First-principles data

AlB2N3 (Cmc2_1) was studied in DFT-PBE, where its longest distance from B to its first shell of neighbours equals 1.646 Å. Within DFT-PBEsol, TaMnB2 (Amm2) is found to have a longest distance from B to its first shell of neighbours of 1.795 Å.